With scalar-relativistic r²SCAN, we obtain for an isolated pair of neutral Li and Ti atoms (lowest electronic state found) an ε_HOMO(R = 1.3 Å) of -3.76 eV, an ε_HOMO(R = 1.4 Å) of -3.73 eV, an ε_HOMO(R = 1.5 Å) of -3.71 eV, an ε_HOMO(R = 1.6 Å) of -3.69 eV, an ε_HOMO(R = 1.8 Å) of -3.61 eV and an ε_HOMO(R = 2 Å) of -3.39 eV.

With r²SCAN ΔSCF on r²SCAN+rVV10 geometries, we obtain for a surface Ta atom (bonded to 5 N, and to N of the adsorbate; 0.5 Å below the adsorbate-free surface's top heavy atom) beside reacted SiMe3(NMe2) (split into C3H9Si (on N) and C2H6N (on Ta)) on TaN(100) (cubic, clean, distorted) (coverage 0.65 per nm²) (remark: its lab check passed, but had no case like this; the thin slab distorts; the surface is metastable, as it has a lower form; the slab is probably too thin, so it may be 0.4 eV off; its calibration, in a metal, may not carry over; other products may be lower) a Ta 4f7/2 binding energy (referenced to the Fermi level, calibrated to one measured line) of 23.88 eV.

With transition-state theory on r²SCAN+rVV10, we obtain for MoO2Cl2 adsorbed on a full inhibitor layer of butylphosphonic acid (bound by BuPO3H2 + OH* → PC4H10O3* + H2O; 3.4 per nm²) on a-TiO2 with an OH site density of 4.1 sites/nm² (1.46 nm² cell) (remark: not checked against measurements; one patch of a glass that a learned potential made; with estimated vibrations) an Arrhenius desorption activation energy of the intact molecule at 400 °C of 0.65 eV, a log10(A_des / s⁻¹) for molecular desorption at 400 °C of 17.9, a log10 of the rate constant for non-dissociative desorption in s⁻¹ at 250 °C of 11.6 and a log10 of the rate constant for non-dissociative desorption in s⁻¹ at 400 °C of 13.0.

Calculations on AlF adsorbed on Al-terminated γ-TiAl(110) (1.37 nm² cell) with r²SCAN+rVV10//rev-vdW-DF2 (remark: not checked against measurements; at best metastable in rev-vdW-DF2; lies above a mixture of thinner and denser layers in rev-vdW-DF2; the slab's lower magnetic state isn't used) yield an average E_ads at 11.0 adsorbates/nm², negative for exothermic adsorption of -2.45 eV.

Calculations on hydrogen incorporated on the oxygen sublattice (HO) in t-HfO2 with r2SCAN meta-GGA yield a net atomic charge of H from Bader analysis, defect charge state +3 of 0.59 e and a net atomic charge of H from Bader analysis, defect charge state +1 of -0.63 e.

Calculations on Nb on In's site in InAl7N8 (Cm) (an ordered alloy) with HSE06 hybrid DFT yield a ZPL energy for hole capture by the +1 charge state of 2.80 eV, a relaxation energy E_rel (hole capture, initial charge +1) of 0.72 eV, an average phonon energy for hole capture in charge state +1 of 90 meV, a Huang–Rhys factor S (lower bound, hole capture, q = +1) of 8.0, a crossing-point barrier for nonradiative multiphonon hole capture by the center in charge state +1 of 1.49 eV and a vertical emission energy for radiative hole capture by the +1 state of 2.08 eV.

With r²SCAN+rVV10//rev-vdW-DF2, we obtain for CH2N(a) → HCN(a) + H(a) on the Ir(111) facet (remark: not checked against measurements) a reaction energy with each species adsorbed separately of 0.24 eV.

Calculations on C at the coincidence interface of Al(111) with Al2-terminated α-Al2O3(0001) (substituting for Al on the interface plane, one solute atom per 0.83 nm², matched at 3:1 surface cells, rotated by 30°, Al2O3 strained by 2.8% and 2.8%) with r2SCAN meta-GGA (remark: not checked against measurements; an idealized interface, with no sites tried inside the Al2O3; the interface's composition is only metastable; an atom of the other material was displaced; the solute relaxes over 1 Å off that site) yield an energy change on moving the solute from an interstitial site in bulk Al to the segregation site of -1.67 eV.

Calculations on an inhibitor layer of (dimethylamino)trimethylsilane (bound by SiMe3(NMe2) → SiC5H14N* + ½ H2) on bare Pt(111) (1.67 nm² cell) with r²SCAN+rVV10 (remark: this method missed its lab check on layers' densities and losses) yield a coverage at saturation, defined by site exhaustion or by further molecules gaining over 0.8 eV less than the first of 1.8 molecules per nm².

Calculations on a single gas-phase pair of neutral N and Ar atoms (lowest electronic state found, positive if the Ar end is positive) with scalar-relativistic r²SCAN yield a μ(R = 0.8 Å) of -0.36 D, a μ(R = 0.9 Å) of 0.53 D, a μ(R = 1 Å) of 1.39 D, a μ(R = 1.1 Å) of 2.11 D, a μ(R = 1.2 Å) of 2.64 D and a μ(R = 1.3 Å) of 2.96 D.

With rev-vdW-DF2//r²SCAN+rVV10, we obtain for the reaction HCl(g) → HCl(surface, split or whole) on initially bare GaN(10-10), after adsorbing 9.1 HCl per nm² (0.99 nm² cell) (remark: not checked against measurements; a rebuilt layer, which a real surface needn't reach) an average reaction energy from zero to this coverage of -2.03 eV and a ΔEr averaged over the coverage interval starting at 6.1 nm⁻² and ending at this coverage of -0.56 eV.

With rev-vdW-DF2, we obtain for the CH3C adsorbate layer on the Si termination of C49-TiSi2(021) (axis convention a < c < b) (1.36 nm² cell) a work function for an areal density of 7.4 adsorbates per nm² of 3.70 eV, a Δq_Bader per adsorbate (mean, negative for electron gain) at 7.4 nm⁻² of -1.59 e, a work function for an areal density of 8.1 adsorbates per nm² of 3.49 eV and a Δq_Bader per adsorbate (mean, negative for electron gain) at 8.1 nm⁻² of -1.58 e.